Computed values

* Ge2N2O [Cmc21], +2% uniaxial strain along [010]: DFT-r2SCAN ΔE vs. the undeformed cell 2.616 meV per atom, axial stress under uniaxial loading (tensile positive) 3.212 GPa
* ordered Mg0.5Cd0.25Zn0.25O [I-42m], +2.4% biaxial strain in the (001) plane, other dimensions held: MACE-MPA-0+D3(BJ) (machine-learned potential) ΔE vs. the undeformed cell 10.39 meV per atom, mean in-plane normal stress in the tension-positive convention 5.047 GPa
* ordered Ge0.6Si0.4 [R-3m], +4.5% biaxial strain in the (0001) plane: DFT-r2SCAN ΔE vs. the undeformed cell 49.61 meV per atom, mean in-plane normal stress in the tension-positive convention 7.431 GPa
* Br3ClCs2Hg [Immm], -0.5% biaxial strain in the (100) plane: PET-OMAD-S (machine-learned potential) ΔE vs. the undeformed cell 0.203 meV per atom, mean in-plane normal stress in the tension-positive convention -0.176 GPa
* ordered Cs0.5Rb0.5AuTeSe2 [C2], +0.5% uniaxial strain along [100]: DFT-PBEsol ΔE vs. the undeformed cell 0.058 meV per atom, axial stress under uniaxial loading (tensile positive) 0.120 GPa
* Cl6CsSnY [P312], -0.75% biaxial strain in the (0001) plane: PET-OMAD-S (machine-learned potential) ΔE vs. the undeformed cell 0.342 meV per atom, mean in-plane normal stress in the tension-positive convention -0.190 GPa
* ordered InTe0.25Se0.5S0.25 [Cm], -4.5% biaxial strain in the (100) plane: PET-MAD-S 1.6+D3(BJ) (machine-learned potential) ΔE vs. the undeformed cell 32.65 meV per atom, mean in-plane normal stress in the tension-positive convention -4.297 GPa
* AsIrTe [Pmn21], -2% biaxial strain in the (100) plane: DFT (LDA) ΔE vs. the undeformed cell 14.77 meV per atom, mean in-plane normal stress in the tension-positive convention -6.086 GPa
* WMoS4 [P-6m2], +3% biaxial strain in the (0001) plane: vdW-DF3-opt2 ΔE vs. the undeformed cell 26.21 meV per atom, mean in-plane normal stress in the tension-positive convention 7.708 GPa
* Al2BiLaO6 [Imm2], -3% uniaxial strain along [100]: DFT (LDA) ΔE vs. the undeformed cell 10.66 meV per atom, axial stress under uniaxial loading (tensile positive) -11.04 GPa
* Cu2InPd2Sn [I4mm], -0.8% biaxial strain in the (110) plane: PET-OMAD-S (machine-learned potential) ΔE vs. the undeformed cell 1.361 meV per atom, mean in-plane normal stress in the tension-positive convention -1.566 GPa
* β1-Cu3Al [Fm-3m], +2% biaxial strain in the (111) plane, other dimensions held: PET-OMat-S (machine-learned potential) ΔE vs. the undeformed cell 9.695 meV per atom, mean in-plane normal stress in the tension-positive convention 5.947 GPa